formula & space group & case & method & wavenumber of the lowest-lying optical phonon at the Brillouin zone centre (negative if imaginary) [cm^-1] \\
\hline
In5NAs4 & I-4m2 & - & vdW-DF & 38.70 \\
BaBe3O4 & P-62c & - & MACE-MPA-0 (machine-learned potential) & 80.74 \\
CuInSe2 & No. 115 & +2% uniaxial deformation along [001] & PET-OMat-S (machine-learned potential) & 50.67 \\
AsI3 & R-3 & - & rev-vdW-DF2 & 42.56 \\